According to r2SCAN meta-GGA, the complex formed by W replacing In and the O self-interstitial in bixbyite diindium trioxide [Ia-3] (in its lowest form at each charge) (remark: not checked against measurements) has a transition level (3+/+) above E_v of 0.28 eV, a pressure dependence of the (+3/+1) level above E_V, d(E_T − E_V)/dP of -19 meV/GPa and a pressure coefficient of the (+3/+1) transition level relative to the conduction band, as depth below the CBM of 52 meV/GPa.

At the HSE06 hybrid DFT level, Mo replacing Zn in ordered Mg₀.₅Zn₀.₅Se [P-4m2] (an ordered alloy) (remark: less sure for a partly filled d or f shell; the host's gap may be too narrow) shows a double donor level (2+/+) above E_v of 0.90 eV, a double donor level (2+/+) below E_c of 2.04 eV, a donor level (+/0) above E_v of 1.64 eV, a donor level (+/0) below E_c of 1.30 eV, an acceptor level (0/-) above E_v of 2.70 eV and an acceptor level (0/-) below E_c of 0.24 eV.

At the G₀W₀@r²SCAN + r²SCAN+rVV10 relaxation energies level, Au in an interstitial position in stibnite diantimony trisulfide (remark: a lower state may be missing; spin-orbit coupling matters here, and is left out; less sure for a partly filled d or f shell; a charge may not be stable; not converged with the cell's size; not checked against measurements) shows a transition level (3+/+) above E_v of 0.13 eV.

According to DD-r²SCAN, the complex formed by Ge on a lattice site and Fe in an interstitial position in elemental silicon (Si) (net spin 3 μB at charge +1 and 2 μB at charge 0) (remark: the pair isn't bound at some charges) has a donor level (+/0) above E_v of 0.54 eV and a donor level (+/0) below E_c of 0.61 eV.